Simulation summary

compound & space group & system & theory & density of states N(E) averaged over approximately EF ± 0.4 eV [states/eV per atom] \\
\hline
La₆Al₂NO & Fm3̄m & silicon replacing aluminum (Si_Al), 1 in 8 & DFT-HSE06 & 0.396 \\